Crystal & Symmetry & System & Theory & Remark & Result \\
\hline
rhombohedral GaInZnO$_4$ & No. 160 & Er substituting for Ga & HSE06 hybrid DFT & - & nearest-neighbour Er–O distance, charge state 0 2.10 angstrom; off-center displacement of Er (charge state 0) 0.05 angstrom \\
beta-Ga$_2$O$_3$ & No. 12 & Er substituting for Ga, 4i Wyckoff site, 6 O neighbours, mean distance 2.00 Å & r2SCAN meta-GGA & this charge state isn't settled & nearest-neighbour Er–O distance, charge state +1 2.12 angstrom; off-center displacement of Er (charge state +1) 0.21 angstrom \\
orthorhombic ordered Hf$_{0.5}$Zr$_{0.5}$O$_2$ & No. 65 & Er substituting for Hf & DD-RSH-CAM & - & nearest-neighbour Er–O distance, charge state +1 2.10 angstrom; off-center displacement of Er (charge state +1) 0.39 angstrom; nearest-neighbour Er–O distance, charge state 0 2.17 angstrom; off-center displacement of Er (charge state 0) 0.15 angstrom; nearest-neighbour Er–O distance, charge state -1 2.22 angstrom; off-center displacement of Er (charge state -1) 0.01 angstrom \\